| compound | symmetry | theory | shear modulus [GPa] | Young's modulus [GPa] |
|---|---|---|---|---|
| GdLi$_{3}$Sb$_{2}$ | P$\bar{3}$m1 | r²SCAN | 35.7 | 85 |